DFT results

pristine Au(111), ordered monolayer of the carboxylic acid C7H5F9O2 (R-COOH → RCOO* + ½ H2, R = 1H,1H,2H,2H-perfluorohexyl), 2.75 molecules per nm², 1 per cell
functional: optB88-vdW on rev-vdW-DF2 geometries
remark: not checked against measurements; without the herringbone reconstruction
average reaction energy per adsorbate (uncoated surface and gas as reference, negative = favourable): -0.41 eV

bare rutile TiO₂(110), ordered monolayer of the thiol C11H22S (R-SH → RS* + H*, R = undec-10-enyl, H* on a surface anion), 3.49 molecules per nm², 2 per cell
functional: BEEF-vdW on rev-vdW-DF2 geometries
remark: not checked against measurements; sensitive to the slab's thickness; protons moved, so the layer isn't quite the equation's product
average reaction energy per adsorbate (uncoated surface and gas as reference, negative = favourable): -1.18 eV

unpassivated (101̄0) face of wurtzite ZnO, ordered monolayer of the sulfonic acid C10H5F17O3S (R-SO3H → RSO3* + H*, R = 1H,1H,2H,2H-perfluorodecyl, H* on a surface anion), 1.99 molecules per nm², 1 per cell
functional: rev-vdW-DF2
remark: not checked against measurements
average reaction energy per adsorbate (uncoated surface and gas as reference, negative = favourable): -3.36 eV
area-normalized reaction energy with respect to the uncoated substrate and the vapor (negative values favorable): -6.7 eV/nm²

bare Pt(111), ordered monolayer of the carboxylic acid C12H25NO2 (R-COOH → RCOO* + ½ H2, R = 11-aminoundecyl), 4.28 molecules per nm², 2 per cell
functional: r2SCAN+rVV10 on rev-vdW-DF2 geometries
remark: not checked against measurements
average reaction energy per adsorbate (uncoated surface and gas as reference, negative = favourable): -1.37 eV
surface work function prior to functionalisation: 5.83 eV

pristine Ag(111), ordered monolayer of the carboxylic acid C13H23F3O2 (R-COOH → RCOO* + ½ H2, R = 12,12,12-trifluorododecyl), 3.97 molecules per nm², 2 per cell
functional: r2SCAN+rVV10 on rev-vdW-DF2 geometries
remark: not checked against measurements
average reaction energy per adsorbate (uncoated surface and gas as reference, negative = favourable): -1.45 eV
surface work function prior to functionalisation: 4.55 eV

bare AlN(10-10), ordered monolayer of the phosphonic acid C11H26NO3P (R-PO(OH)2 → RPO3H* + H*, R = 11-aminoundecyl, H* on a surface anion), 2.59 molecules per nm², 2 per cell
functional: rev-vdW-DF2
remark: not checked against measurements; protons moved, so the layer isn't quite the equation's product
average reaction energy per adsorbate (uncoated surface and gas as reference, negative = favourable): -7.29 eV
area-normalized reaction energy with respect to the uncoated substrate and the vapor (negative values favorable): -18.9 eV/nm²

(001) face of bare monoclinic WO₃, ordered monolayer of the phosphonic acid C11H23O3P (R-PO(OH)2 → RPO3H* + H*, R = undec-10-enyl, H* on a surface anion), 1.84 molecules per nm², 1 per cell
functional: optB88-vdW on rev-vdW-DF2 geometries
remark: not checked against measurements; protons moved, so the layer isn't quite the equation's product
average reaction energy per adsorbate (uncoated surface and gas as reference, negative = favourable): -3.17 eV

bare tetragonal SrTiO3(001), TiO2-ended, ordered monolayer of the alcohol C12H26O (R-OH → RO* + H*, R = dodecyl, H* on a surface anion), 3.3 molecules per nm², 1 per cell
functional: optB88-vdW on rev-vdW-DF2 geometries
remark: not checked against measurements
average reaction energy per adsorbate (uncoated surface and gas as reference, negative = favourable): -2.85 eV